DFT results

* amorphous SiOC (9 at.% C, no H, modeled as Si<sub>42</sub>C<sub>10</sub>O<sub>64</sub>), one Ar atom, diffusion bottleneck of a single cell, in an Si12C1O11 ring, centered 2.79 Å from the closest atom of the guest-free glass, closest contact d(Ar–O) = 2.88 Å: rev-vdW-DF2 on r²SCAN+rVV10 geometries (remark: not checked against measurements; the glass is a bond-switching model; the top is approximate, as no saddle converged) overall permeation barrier along the optimal minimum-energy path (MEP) through the glass, referenced to the isolated gas species 0.05 eV, diffusion barrier (highest point on the lowest-barrier path through the glass, relative to the lowest-energy site) 0.30 eV
* gas-phase EI fragmentation pathway SeHCl + e⁻ → SeCl + H⁺ + 2e⁻: r²SCAN-D4//ωB97X-D3(BJ) (remark: not checked against measurements) thermochemical threshold at 0 K 16.54 eV
* BAs (F-43m, #216), coherent twin boundary on (111), rotational twin, periodic images 36 Å apart: TASK on r²SCAN geometries (remark: not checked against measurements; a shift away from the gap comes only from the repetition) theoretical band-gap shrinkage -0.027 eV, valence band maximum relative to that of the perfect crystal 0.022 eV, CBM shift relative to the perfect crystal 0.049 eV
* polar orthorhombic (Pca21) ZrO2 with In on 6.25% of the cation sites and compensating vacancies on 1.56% of the O sites, (111) film at +2% biaxial strain, one quasi-random Zr30In2O63 cell, single domain, axis 1 the long one and 3 along the polarization as counted from fluorite: r²SCAN+rVV10 (remark: not checked against measurements) stiffness coefficient C44 75 GPa, stiffness coefficient C55 55 GPa, stiffness coefficient C66 93 GPa
* gaseous 4-MeOC6H4NH2, name: 4-methoxyaniline: ωB97X-D3(BJ) net Hirshfeld charge on the NH<sub>2</sub> fragment 0.03 e, lowest Hirshfeld charge on any C atom not bonded to H 0.02 e, maximum partial charge (Hirshfeld) on one C with no bonded H neighbors 0.05 e, least positive CH fragment charge (Hirshfeld) -0.02 e, max. signed Hirshfeld charge on one CH group -0.01 e, q<sub>Hirshfeld</sub>(O) -0.15 e
* bare Mo(110), Mo atom (in Cl4Mo; bonded to 4 Cl, and to 3 Mo of the surface) of the adsorbed product of the step MoCl5 → MoCl4* + Cl*, coverage 0.89 per nm²: r²SCAN ΔSCF on r²SCAN+rVV10 geometries (remark: not checked against measurements; the product may have lower forms; less sure for a transition metal in a compound) Mo 3d5/2 core-level shift vs. Mo bonded to 6 C in gaseous molybdenum hexacarbonyl (adsorbate-free surface work function added) -2.41 eV, initial-state part of the Mo 3d5/2 shift (relative to Mo bonded to 6 C in gaseous hexacarbonylmolybdenum, after adding the adsorbate-free surface's work function) 0.68 eV, final-state (screening) part of the Mo 3d5/2 shift (relative to Mo bonded to 6 C in gaseous hexacarbonylmolybdenum, after adding the adsorbate-free surface's work function) -3.09 eV
* SiI<sub>2</sub>N(CH<sub>3</sub>)<sub>2</sub>_ad → SiIN(CH<sub>3</sub>)<sub>2</sub>_ad + I_ad on TiSi<sub>2</sub>(021) (C49 phase, Si termination, axes b > c > a): RPBE//rev-vdW-DF2 energy barrier for the surface reaction from the adsorbed initial state 0.12 eV
* chlorine incorporated in place of oxygen in an amorphous In-Ga-O network (In-to-Ga ratio of 1 to 1), O site with Ga–O = 2.02 Å and In–O = 2.09, 2.17, 2.33 Å before defect formation: HISS (remark: a learned potential made the glass; not checked against measurements; one site in one model) O vacancy filling energy relative to ½Cl<sub>2</sub> (q = 0 empty, q = +1 filled, E<sub>F</sub> at the CBM, negative if exothermic) -0.74 eV, O vacancy filling energy relative to ½Cl<sub>2</sub> (q = +2 empty, q = +1 filled, E<sub>F</sub> at the CBM, negative if exothermic) -2.89 eV